First-principles data

Crystal & Space group & System & Theory & Result \\
\hline
GePb3C3Sn & Pmm2 & - & LAK & density of states within about 0.2 eV of the Fermi level 0.148 states/eV per atom \\
ordered Hf$_{0.25}$Zr$_{0.5}$Ti$_{0.25}$N & No. 12 & -1% [001] uniaxial strain & rev-vdW-DF2 & density of states within about 0.2 eV of the Fermi level 0.377 states/eV per atom \\
ZrCu$_{2}$Au & No. 225 & - & LDA & density of states within about 0.2 eV of the Fermi level 0.599 states/eV per atom; mean Fermi velocity 4.587 10⁵ m/s \\
antiperovskite Co$_{3}$ZnN & - & - & revPBE & density of states within about 0.2 eV of the Fermi level 0.891 states/eV per atom; spin polarisation near the Fermi level -46.55 %; largest spin moment on one atom 1.027 μB \\